DFT results

ωB97M-V//r2SCAN+rVV10 run on (101) surface of α-cristobalite SiO2 with 4.9 F/nm², ligand transfer F* + HI → I* + HF, which hands I to a top Si atom (originally bonded to 3 O and 1 F), in-plane supercell area: 1.63 nm2 (remark: r2SCAN+rVV10 missed its lab check on barriers) finished: ΔE‡ relative to the adsorbed state = 2.10 eV, saddle-point energy relative to the separated reactants = 1.84 eV, reverse barrier from the adsorbed products = 1.33 eV, maximum energy climb along the path through desorption, from any state to a later one = 2.10 eV
DFT-r2SCAN run on a-InGaZnO4 cooled at a rate of 270 × 10¹² K/s, O atom (bonded to 2 Ga and 2 Zn; 3.08 Å from the defect) at an O vacancy holding two H (charge +2; as one H on metal and a hydroxyl; the missing O was bonded to 3 Zn; nearest metals Zn at 1.8 Å, Zn at 2.2 Å, Zn at 2.5 Å, Zn at 3.2 Å and In at 3.7 Å) (remark: not checked against measurements; a learned potential made the glass; without the cell's charged background, about 0.2 eV higher per unit of positive charge; with the core hole its sign may differ) finished: initial-state ΔBE(O 1s) vs. the O mean in the defect-free film = 0.49 eV, initial-state O 1s core-level binding energy shift relative to the same atom in the defect-free structure = 0.15 eV